Calculated properties

crystal  symmetry  system  method  remark  result
MoGeSi  P21/m  (010) surface, 3.4 Å film  PBEsol  -  DOS within ~0.2 eV of EF 0.561 states/eV per atom
monoclinic Ag2CuSn  P21/m, No. 11  -  PBEsol  -  DOS within ~0.2 eV of EF 0.251 states/eV per atom
B2 AuZn  -  (110) slab, 13.5 Å slab  WC  -  DOS within ~0.2 eV of EF 0.305 states/eV per atom
NaCl-type LaP  -  (001) slab, 9.1 Å slab  WC  doubtful  DOS within ~0.2 eV of EF 0.051 states/eV per atom
monoclinic Se2Te2TiZr  Pm, No. 6  2D sheet, 1-layer  r2SCAN  doubtful  DOS within ~0.2 eV of EF 0.255 states/eV per atom
orthorhombic Si4TaTi  F222, No. 22  (110) slab, 6.2 Å slab  PBEsol  -  DOS within ~0.2 eV of EF 0.660 states/eV per atom
hcp Co  P63/mmc, No. 194  (10-10) slab, 8.5 Å slab  PBEsol  -  DOS within ~0.2 eV of EF 0.929 states/eV per atom; spin polarisation near the Fermi level -65.80 %; largest on-site spin moment 1.823 μ_B
Hf2ZrTiN4  C2/m  -  r2SCAN+D3(BJ)  -  DOS within ~0.2 eV of EF 0.361 states/eV per atom
rhombohedral CuSe2Zn  R3m, No. 160  (11-20) slab, 3.9 Å slab  PBEsol  -  DOS within ~0.2 eV of EF 0.857 states/eV per atom
Fe3Re  -  (0001)-oriented film, ~10 Å thick ({0001} of the parent hexagonal lattice), outermost Fe replaced by Os  PBEsol  doubtful  DOS within ~0.2 eV of EF 1.007 states/eV per atom
orthorhombic Bi2Ca  Cmcm, No. 63  -  revPBE+D3(BJ)  -  DOS within ~0.2 eV of EF 0.366 states/eV per atom
trigonal CHfN2Nb2  P-3m1, No. 164  (10-10) slab, 8.2 Å slab  vdW-DF-C09  -  DOS within ~0.2 eV of EF 0.401 states/eV per atom
TiV3Al2C2  P3m1  (11-20) surface, 5.8 Å film  r2SCAN  -  DOS within ~0.2 eV of EF 0.602 states/eV per atom
rhombohedral AsBiInSb  R3m, No. 160  -  r2SCAN  -  DOS within ~0.2 eV of EF 0.569 states/eV per atom
BaTl2  P63/mmc  (10-10) surface, 13.6 Å film  PBEsol  -  DOS within ~0.2 eV of EF 0.852 states/eV per atom
InSb  -  (100) film, about 12 Å thick, with As for the outermost Sb  PBE  -  DOS within ~0.2 eV of EF 0.424 states/eV per atom
NiSi  -  (001)-oriented film, ca. 8 Å thick, outermost silicon exchanged for germanium  PBEsol  -  DOS within ~0.2 eV of EF 0.396 states/eV per atom
tetragonal HfSiV  P4/nmm, No. 129  (100) slab, 7.2 Å slab  r2SCAN  -  DOS within ~0.2 eV of EF 0.807 states/eV per atom
orthorhombic AgCa  Cmcm, No. 63  (100) slab, 8.2 Å slab  vdW-DF-C09  -  DOS within ~0.2 eV of EF 0.535 states/eV per atom
monoclinic S4SnTi  P2/m, No. 10  2D sheet, N = 2 layers  RPBE  doubtful  DOS within ~0.2 eV of EF 0.118 states/eV per atom
Ta  Im-3m  (001) surface, 10.0 Å film  PBE  -  DOS within ~0.2 eV of EF 0.863 states/eV per atom
orthorhombic ordered Nb0.5Ta0.5  Cmmm, No. 65  (100) slab, 6.5 Å slab  PBEsol  -  DOS within ~0.2 eV of EF 1.444 states/eV per atom
monoclinic Hf3SSe2Te3  Cm, No. 8  2D sheet, N = 2 layers  vdW-DF-cx  -  DOS within ~0.2 eV of EF 0.202 states/eV per atom
Pt4Ru  -  (001)-oriented film, t_film ≈ 14 Å, surface ∥ parent {110}_cubic, outermost Pt → Au  PBEsol  -  DOS within ~0.2 eV of EF 1.229 states/eV per atom
trigonal AlInNSb  P3m1, No. 156  -  LDA  -  DOS within ~0.2 eV of EF 0.245 states/eV per atom
orthorhombic Si8VW3  Immm, No. 71  (010) slab, 3.9 Å slab  r2SCAN+rVV10  -  DOS within ~0.2 eV of EF 1.002 states/eV per atom
Pd4Au3Ag2In3  Imm2  (010) surface, 6.3 Å film  vdW-DF-cx  doubtful  DOS within ~0.2 eV of EF 0.480 states/eV per atom
δ1-MoN  -  (11-20) slab, 5.7 Å slab  PBE+rVV10L  -  DOS within ~0.2 eV of EF 0.479 states/eV per atom
ullmannite NiSSb  -  (001) slab, 8.9 Å slab  r2SCAN  -  DOS within ~0.2 eV of EF 0.455 states/eV per atom
BaCo2As2  I4/mmm  (101) surface, 11.1 Å film  PW91  -  DOS within ~0.2 eV of EF 0.810 states/eV per atom; spin polarisation near the Fermi level -22.29 %; largest on-site spin moment 0.570 μ_B
YCl  R-3m  -  vdW-DF-cx  -  DOS within ~0.2 eV of EF 1.809 states/eV per atom; average band velocity magnitude at EF 0.867 10⁵ m/s
orthorhombic AlCuTa2  Pmmm, No. 47  (110) slab, 9.3 Å slab  LDA (VWN)  -  DOS within ~0.2 eV of EF 0.828 states/eV per atom